First-principles data

Within r²SCAN+U, Pb3CdRu4O14 [R-3m] (remark: the magnetic order is undecided) is found to have a magnetic moment of 0.27 μB per atom.